## rhombohedral C$_{3}$W$_{2}$Zr$_{2}$ in R-3m
PET-OMat-S (machine-learned potential) results
formation energy from the elements: -0.52 eV atom⁻¹